{"compound": "La₂BiO₂", "space_group": "I4/mmm", "system": "Hf dopant on a Bi site (Hf_Bi), 11.1% Hf-doped", "method": "r2SCAN meta-GGA", "average of the 20 shortest interatomic distances from the doping site [Å]": 3.894, "volume change per atom [%]": 1.805}